- Hf3Zr3FeAl2 intermetallic (P-62m): DFT-r2SCAN plasma frequency 3.03 eV, rms Fermi velocity 2.69 ×10⁵ m/s, resistivity times mean free path 17.4 ×10⁻¹⁶ Ω m², lowest plasma frequency 1.59 eV, highest plasma frequency 4.74 eV, resistivity times mean free path along best axis 8.52 ×10⁻¹⁶ Ω m²
- strontium yttrium selenide Sr2YSe3 (P-3m1): r2SCAN+rVV10 plasma frequency 3.09 eV, rms Fermi velocity 6.29 ×10⁵ m/s, resistivity times mean free path 32.9 ×10⁻¹⁶ Ω m², lowest plasma frequency 1.50 eV, highest plasma frequency 3.63 eV, resistivity times mean free path along best axis 23.9 ×10⁻¹⁶ Ω m²